Computed values

Task: estimate the HSE06 ΔSCF on r2SCAN geometries result for a complex of a Li atom occupying a Zn lattice site and a Mg atom occupying a Zn lattice site (Li(Zn)–Mg(Zn)) in IGZO in P2/m, No. 10 (Ga and Zn ordered in rows, charge -1, atom: Li with 5 O at 1.95 to 2.45 Å, part of the defect) (remark: such values missed their lab check, which had only other elements).
Answer: Li 1s core-level binding energy shift relative to substitutional Li on the Zn site in charge state -1 0.03 eV